Q: What does DFT (PBEsol) give for a slab model of the (110) surface of CrMnIrSi (ca. 8 Å thick, outermost chromium exchanged for titanium) (remark: doubtful)?
A: The density of states within about 0.2 eV of the Fermi level is 0.819 states/eV per atom, the spin polarisation near the Fermi level is 7.27 % and the largest spin moment on one atom is 2.876 μB.

Task: estimate the DFT (PBEsol) result for the (100) surface of Pd6CuAs (space group I4/mmm) (6.1 Å film).
Answer: density of states within about 0.2 eV of the Fermi level 0.939 states/eV per atom